Calculated properties

* Cu₂Sn₃Pb [Pn3̄m]: HISS (remark: doubtful) average DOS within approximately ±0.4 eV of the Fermi level 0.469 states/eV per atom, excess enthalpy over a mechanical mixture of Fm3̄m CuSn₂ and Fm3̄m CuPb₂ 15.99 meV per atom
* Sr₂Pd₅Au₅ [Pmmm], Ag substitutional on Au (Ag_Au) (12-fold site), 1 out of 10: MS-B86bl average DOS within approximately ±0.4 eV of the Fermi level 0.477 states/eV per atom
* ZrTiZn₄ [F4̄3m], neutral Zn vacancy (V_Zn), 24-atom host supercell: HSE06 average DOS within approximately ±0.4 eV of the Fermi level 0.359 states/eV per atom, near-EF spin polarization 1.33 %, largest on-site spin moment 1.623 μ_B
* HfPdSb [Pnma], Cd substitutional on Sb (Cd_Sb), 1 out of 8: PBEsol average DOS within approximately ±0.4 eV of the Fermi level 0.438 states/eV per atom